When Dy2Fe3Ni (R-3m) (wavelength: 633, thickness: 10) is calculated with r²SCAN, the minimum ħω_p over polarizations is 3.33 eV, the ratio of the second-largest to the largest principal plasma energy is 1, the reflectance at 633 nm is 60 %, the −ε′/ε″ (633 nm) is 0.24, the CIE 1976 lightness (L*) is 80 and the a* value is 1.
We ran GGA-PBEsol on RbNi4As3 (P4/mmm) (wavelength: 633, thickness: 10) and found that its minimum ħω_p over polarizations is 0.82 eV, its ratio of the second-largest to the largest principal plasma energy is 1, its reflectance at 633 nm is 62 %, its −ε′/ε″ (633 nm) is 0.58, its CIE 1976 lightness (L*) is 78 and its a* value is 3.
When Cu1 Hf1 In1 Pd1 (F-43m) (wavelength: 555, thickness: 200) is calculated with GGA-PBEsol, the minimum ħω_p over polarizations is 4.18 eV, the ratio of the second-largest to the largest principal plasma energy is 1, the reflectance at 555 nm is 40 %, the −ε′/ε″ (555 nm) is 0.00, the CIE 1976 lightness (L*) is 70.4 and the a* value is 6.
We ran r²SCAN on Bi2 La2 O7 (Fd-3m) and found that its minimum ħω_p over polarizations is 1.65 eV, its ratio of the second-largest to the largest principal plasma energy is 1, its flat-surface absorptance averaged over the solar spectrum is 80 %, its luminous transmittance in daylight (10 nm film) is 83 %, its −ε′/ε″ (633 nm) is 0.00 and its reflectance at 633 nm is 16 %.
We ran GGA-PBEsol on Hf1 N3 Sc2 (Immm) (wavelength: 633, thickness: 10) and found that its minimum ħω_p over polarizations is 5.70 eV, its ratio of the second-largest to the largest principal plasma energy is 0.98, its spectral width of the transparent region above the lowest plasmon frequency is 0.46 eV, its reflectance at 633 nm is 21 %, its −ε′/ε″ (633 nm) is 0.07 and its CIE 1976 lightness (L*) is 39.
When MnNb3S6 (P6322) is calculated with r²SCAN, the minimum ħω_p over polarizations is 1.11 eV, the ratio of the second-largest to the largest principal plasma energy is 1, the flat-surface absorptance averaged over the solar spectrum is 66 %, the luminous transmittance in daylight (10 nm film) is 36 %, the −ε′/ε″ (633 nm) is 0.00 and the reflectance at 633 nm is 38 %.
When full-Heusler Co₂FeGe is calculated with r²SCAN, the minimum ħω_p over polarizations is 5.92 eV, the ratio of the second-largest to the largest principal plasma energy is 1, the flat-surface absorptance averaged over the solar spectrum is 42 %, the luminous transmittance in daylight (10 nm film) is 13 %, the −ε′/ε″ (633 nm) is 0.00 and the reflectance at 633 nm is 57 %.
When Ni2 Si1 Sr1 (P6₃/mmc) is calculated with r2SCAN+rVV10, the minimum ħω_p over polarizations is 1.60 eV, the ratio of the second-largest to the largest principal plasma energy is 1, the flat-surface absorptance averaged over the solar spectrum is 42 % and the luminous transmittance in daylight (10 nm film) is 36.8 %.
We ran r²SCAN on Mn2 O6 Tm1 (P-31m) and found that its minimum ħω_p over polarizations is 1.11 eV, its ratio of the second-largest to the largest principal plasma energy is 0.70, its flat-surface absorptance averaged over the solar spectrum is 79 %, its luminous transmittance in daylight (10 nm film) is 85 %, its −ε′/ε″ (633 nm) is 0.00 and its reflectance at 633 nm is 16 %.
When Nb4 O12 Sr3 (Im-3m) is calculated with r²SCAN, the minimum ħω_p over polarizations is 3.69 eV, the ratio of the second-largest to the largest principal plasma energy is 1, the flat-surface absorptance averaged over the solar spectrum is 52 %, the luminous transmittance in daylight (10 nm film) is 98 %, the −ε′/ε″ (633 nm) is 0.00 and the reflectance at 633 nm is 1 %.
We ran r2SCAN+rVV10 on Ba4 I3 S1 (R-3m) and found that its minimum ħω_p over polarizations is 2.75 eV, its ratio of the second-largest to the largest principal plasma energy is 1, its flat-surface absorptance averaged over the solar spectrum is 46 %, its luminous transmittance in daylight (10 nm film) is 88 %, its −ε′/ε″ (1550 nm) is 3.17 and its reflectance at 1550 nm is 89 %.
When Au2 Si2 Y1 (I4/mmm) (wavelength: 633, thickness: 10) is calculated with GGA-PBEsol, the minimum ħω_p over polarizations is 4.98 eV, the ratio of the second-largest to the largest principal plasma energy is 1, the reflectance at 633 nm is 51 %, the −ε′/ε″ (633 nm) is 0.00, the CIE 1976 lightness (L*) is 77 and the a* value is 0.00.